First-principles data

[r2SCAN meta-GGA] MgMo2O7 [Pa-3]: compression modulus = 30 GPa
[r2SCAN+D4] LiCdBi [F-43m]: compression modulus = 39 GPa
[r2SCAN meta-GGA] YPaO4 [I41/amd]: compression modulus = 210 GPa
[r2SCAN+rVV10] MgSO3·5H2O [P1]: compression modulus = 38 GPa
[r2SCAN meta-GGA] IrCuZn3 [Cmmm]: compression modulus = 163 GPa
[r2SCAN meta-GGA] ordered GaSb0.5P0.5 [I-42d]: compression modulus = 68 GPa
[r2SCAN meta-GGA] CaPtH6 [F-43m]: compression modulus = 34 GPa
[r2SCAN meta-GGA] Cm2ZrO5 [C2/c]: compression modulus = 155 GPa